With DFT-r2SCAN, we obtain for a (110)-cut slab of Ba$_2$SrZn (thickness ≈ 8 Å) a density of states within about 0.2 eV of the Fermi level of 1.234 states/eV per atom.
With r²SCAN+D3(BJ)-ATM, we obtain for a (0 1 0)-oriented orthorhombic Au$_6$CuAl$_2$ surface (space group Fmmm, #69) (d$_{slab}$ = 11.2 Å) a work function of 4.6 eV.
Calculations on tetragonal PdGa$_4$Al (space group I4/mcm, #140) with PET-OMat-S (machine-learned potential) yield a shear modulus (Hill average) of 34.93 GPa, a Young's modulus (Hill average) of 91.02 GPa, an elastic constant C11 of 134.8 GPa, an elastic constant C12 of 28.38 GPa, an elastic constant C13 of 51.93 GPa and an elastic constant C33 of 169.5 GPa.
Calculations on tetragonal MnNiCu$_2$ (space group I-4m2, #119) with PET-OMat-S (machine-learned potential) yield a formation energy of 0.0 eV per atom.
With DFT-r2SCAN, we obtain for orthorhombic ScAg$_2$Zn (space group Cmcm, #63) a lattice constant a of 5.887 Å, a lattice constant b of 10.41 Å, a lattice constant c of 4.632 Å, a density of 7.627 g/cm³, a mean distance to the nearest neighbour of 2.854 Å and a shortest distance between two atoms of 2.833 Å.
Calculations on Au2GeSb (space group R-3m) with DFT (LDA) yield a calculated band gap of 0.0 eV.
Calculations on a (11-20)-oriented rhombohedral Ti$_2$V$_2$CN$_3$ surface (space group R-3m, #166) (d$_{slab}$ = 4.4 Å) with MACE-MPA-0 (machine-learned potential) yield a surface energy of 2.4 J/m².
With DFT-r2SCAN, we obtain for tetragonal LaRhGa (space group P4/nmm, #129) a volume of 23 Å³ per atom.
With HISS+SOC, we obtain for a 2D sheet of rhombohedral arsenic tritelluride (1-layer) an ionization potential of 5.2 eV.
Calculations on trigonal Ba$_3$ScNb$_2$O$_9$ (space group P-3m1, #164) with r²SCAN+SOC yield a density of states within about 0.4 eV of the Fermi level of 0.213 states/eV per atom.
Calculations on the neutral sulfur vacancy (site 4 of 5) in a sheet of Mo$_3$S$_5$Te (27-atom host supercell) with DFT-PBEsol (remark: doubtful) yield an electron affinity of 4.2 eV.
With r²SCAN+D3(BJ), we obtain for a neutral S vacancy (site 1 of 2) in Sn2SSe3 (space group P3m1) (36-atom cell, from the pure elements) a formation energy of 1.6 eV.
Calculations on niobium at the bismuth position in tetragonal scheelite BVO (1 in every 4 substituted) with DFT-r2SCAN yield a substitution energy of -2.3 eV.
Calculations on tetragonal Mo$_6$PtAl (space group P-4m2, #115) with r²SCAN+D3(BJ)-ATM yield a density of states within about 0.4 eV of the Fermi level of 0.719 states/eV per atom.
Calculations on a neutral Se vacancy (next to 3 W) in TaW3S4Se4 (space group Pmm2) (24-atom cell) with revTPSS yield a density of states within about 0.4 eV of the Fermi level of 0.349 states/eV per atom.
Calculations on hexagonal LaPt$_3$Al$_2$ (space group P6/mmm, #191) with DFT-r2SCAN yield a density of states within about 0.4 eV of the Fermi level of 0.349 states/eV per atom.
With DFT-r2SCAN, we obtain for the neutral cesium vacancy (8-fold site) in rhombohedral Cs$_4$SrSn$_3$Se$_9$ (space group R3, #146) (34-atom host supercell) a mean outward shift of the defect site's first shell of neighbours of 0.076 Å and a largest shift of a host atom of 0.538 Å.
With WC, we obtain for iridium at the rhodium position in tetragonal RhSn$_2$ (space group I4/mcm, #140) (1 in every 8 substituted) a density of states within about 0.4 eV of the Fermi level of 0.385 states/eV per atom.
With DFT (LDA), we obtain for the (110) surface of ZnMoO4 (space group P2/c) (10.8 Å film) (remark: doubtful: it includes the strain energy of another functional's geometry) a surface energy of 0.9 J/m².
Calculations on the neutral gold vacancy (14-fold site) in triclinic Au$_{10}$Zn$_2$Bi (space group P-1, #2) (vs. pure elements, 26 atoms/cell) with DFT-r2SCAN yield a formation energy of 0.3 eV.
Calculations on tetragonal MgY$_2$CoC (space group P4/mmm, #123) with PET-OMat-S (machine-learned potential) yield a formation energy of -0.3 eV per atom.
Calculations on a neutral Zr vacancy (site 3 of 3) in Zr5C4N (space group C2/m) (30-atom cell) with SOGGA yield a density of states within about 0.4 eV of the Fermi level of 0.286 states/eV per atom.
Calculations on tin at the germanium position in tetragonal Zr$_4$RhGe (space group I422, #97) (1 in every 4 substituted) with DFT-r2SCAN yield a substitution energy of 1.1 eV.
With r²SCAN+SOC, we obtain for a (1 0 1)-oriented tetragonal Ba$_9$Ga$_4$ surface (space group I4/m, #87) (d$_{slab}$ = 10.4 Å) (remark: doubtful: it includes the strain energy of another functional's geometry) a surface energy of 0.3 J/m².